crystal, symmetry, system, theory, result, measured
Pb2SbBr, P3m1, +0.75% biaxial strain in the (0001) plane, r2SCAN, unit-cell parameter a 4.573 Å; unit cell dimension c 8.599 Å; theoretical density 6.570 g/cm³; mean nearest-neighbor separation 3.107 Å; shortest Br–neighbor distance in the first coordination shell 3.145 Å; maximum distance from Br to its first-shell neighbors 3.486 Å, -
NdTi₂Co₁₀, "Immm, #71", -, PBE, unit-cell parameter a 4.688 Å; b 8.391 Å; unit cell dimension c 8.559 Å, -
Pb₂ZrNbO₆, "P4/mmm, #123", pressure: 10 GPa, PBEsol, unit-cell parameter a 4.023 Å; unit cell dimension c 8.054 Å; theoretical density 8.848 g/cm³; mean nearest-neighbor separation 2.163 Å; shortest Nb–neighbor distance in the first coordination shell 1.969 Å; maximum distance from Nb to its first-shell neighbors 2.011 Å, -
ZrVO₄, "Pmc2₁, #26", ferromagnetic configuration, PBEsol, unit-cell parameter a 3.845 Å; b 9.224 Å; unit cell dimension c 5.893 Å; theoretical density 3.276 g/cm³; mean nearest-neighbor separation 1.866 Å, -
SnSi₂O₆, "C222, #21", under uniaxial strain of +3% in the [010] direction, PBEsol, unit-cell parameter a 5.203 Å; b 9.821 Å; unit cell dimension c 5.768 Å; theoretical density 3.052 g/cm³; mean nearest-neighbor separation 1.654 Å; shortest O–neighbor distance in the first coordination shell 1.615 Å, -
BiTaSe4, Cm, +1% biaxial strain in the (100) plane, PBE+D3(BJ), unit-cell parameter a 12.35 Å; b 3.656 Å; unit cell dimension c 6.847 Å; theoretical density 7.718 g/cm³; mean nearest-neighbor separation 2.630 Å; shortest Se–neighbor distance in the first coordination shell 2.508 Å, -
B₂NP, "Cm, #8", under uniaxial strain of +1.2% in the [001] direction, PBE+D3(BJ), unit-cell parameter a 5.734 Å; b 2.744 Å; unit cell dimension c 5.015 Å; theoretical density 2.874 g/cm³; mean nearest-neighbor separation 1.614 Å; shortest N–neighbor distance in the first coordination shell 1.511 Å, -
Li₃CrP₂O₈, "C2/m, #12", -, PBE+U, unit-cell parameter a 8.207 Å; b 5.410 Å; unit cell dimension c 6.218 Å; β (conventional cell) 90.50 deg, -
β-Sn-type indium monoantimonide, -, -, r2SCAN, unit-cell parameter a 5.853 Å; unit cell dimension c 3.221 Å; theoretical density 7.121 g/cm³; mean nearest-neighbor separation 3.035 Å; shortest Sb–neighbor distance in the first coordination shell 3.035 Å; maximum distance from Sb to its first-shell neighbors 3.221 Å, InSb (F-43m): density 5.775 g/cm³ (298 K)
CsCo₃F₁₀, "Pma2, #28", -, PBE+U, unit-cell parameter a 7.760 Å; b 6.800 Å; unit cell dimension c 7.138 Å, -
Ho₅NiPb₃, "P6₃/mcm, #193", -, PBE, unit-cell parameter a 9.135 Å; unit cell dimension c 6.651 Å, -
Nb₃W₂Mo, "P3m1, #156", under uniaxial strain of -1.6% in the [112̄0] direction, PBE, unit-cell parameter a 4.568 Å; unit cell dimension c 5.646 Å; theoretical density 12.21 g/cm³; mean nearest-neighbor separation 2.767 Å; shortest W–neighbor distance in the first coordination shell 2.761 Å; maximum distance from W to its first-shell neighbors 2.845 Å, -
In₂GaP₃, "Imm2, #44", under uniaxial strain of +0.75% in the [100] direction, LDA, unit-cell parameter a 4.041 Å; b 12.05 Å; unit cell dimension c 5.678 Å; theoretical density 4.710 g/cm³; mean nearest-neighbor separation 2.404 Å; shortest P–neighbor distance in the first coordination shell 2.337 Å, -
Sr₂HfTiO₆, "Pmm2, #25", +1.5% (001) biaxial strain, r2SCAN, unit-cell parameter a 4.086 Å; b 8.090 Å; unit cell dimension c 4.020 Å; theoretical density 6.217 g/cm³; mean nearest-neighbor separation 2.116 Å; shortest Sr–neighbor distance in the first coordination shell 2.727 Å, -
dizirconium silicide, "I4/mcm, #140", +3% (001) biaxial strain, PBEsol, unit-cell parameter a 6.756 Å; unit cell dimension c 5.171 Å; theoretical density 5.924 g/cm³; mean nearest-neighbor separation 2.765 Å; shortest Zr–neighbor distance in the first coordination shell 2.855 Å; maximum distance from Zr to its first-shell neighbors 3.600 Å, "unstrained Zr2Si (C16, I4/mcm): density 6 g/cm³; unstrained Zr2Si (tetragonal, I4/mcm): a = 6.609 Å"
AlB3N4, C2/m, -, r2SCAN+D3(BJ), unit-cell parameter a 26.99 Å; b 2.590 Å; unit cell dimension c 4.447 Å; theoretical density 2.468 g/cm³; mean nearest-neighbor separation 1.501 Å; β (conventional cell) 92.35 deg, -
NbWO₄, "I4̄m2, #119", +0.8% (001) biaxial strain, r2SCAN, unit-cell parameter a 4.018 Å; unit cell dimension c 8.502 Å; theoretical density 8.244 g/cm³; mean nearest-neighbor separation 2.009 Å; shortest Nb–neighbor distance in the first coordination shell 2.009 Å; maximum distance from Nb to its first-shell neighbors 2.143 Å, -
SnSi₂, "I4̄m2, #119", -0.75% (001) biaxial strain, PBEsol, unit-cell parameter a 4.070 Å; unit cell dimension c 17.55 Å; theoretical density 3.997 g/cm³; mean nearest-neighbor separation 2.479 Å; shortest Sn–neighbor distance in the first coordination shell 2.556 Å; maximum distance from Sn to its first-shell neighbors 2.566 Å, -
SnGe₃S₂Se₂, "Pm, #6", under uniaxial strain of -2.4% in the [010] direction, rev-vdW-DF2, unit-cell parameter a 4.442 Å; b 3.780 Å; unit cell dimension c 11.02 Å; theoretical density 5.014 g/cm³; mean nearest-neighbor separation 2.501 Å; shortest Ge–neighbor distance in the first coordination shell 2.419 Å, -
ZnV₃O₇, "R3̄, #148", -, PBE+U, unit-cell parameter a 7.838 Å; unit cell dimension c 14.85 Å, -
HfMo2TiO8, Pm, at 8 GPa, r2SCAN, unit-cell parameter a 4.733 Å; b 2.924 Å; unit cell dimension c 9.521 Å; theoretical density 6.884 g/cm³; mean nearest-neighbor separation 1.949 Å; mean distance between the molybdenum site and the 6 closest atoms 2.009 Å, -
TiIrSi₂, "Pmc2₁, #26", -, PBEsol, unit-cell parameter a 3.820 Å; b 4.641 Å; unit cell dimension c 6.274 Å; theoretical density 8.846 g/cm³; mean nearest-neighbor separation 2.392 Å, -
WTeMo₂O₁₂, "P4, #75", -, r2SCAN, unit-cell parameter a 5.229 Å; unit cell dimension c 7.703 Å; theoretical density 5.482 g/cm³; mean nearest-neighbor separation 1.849 Å; shortest Te–neighbor distance in the first coordination shell 1.896 Å; maximum distance from Te to its first-shell neighbors 1.958 Å, -
SnGeSi₅C₅, "Cm, #8", +2% (001) biaxial strain, r2SCAN, unit-cell parameter a 17.04 Å; b 3.029 Å; unit cell dimension c 10.16 Å; theoretical density 3.130 g/cm³; mean nearest-neighbor separation 1.869 Å; shortest Si–neighbor distance in the first coordination shell 1.759 Å, -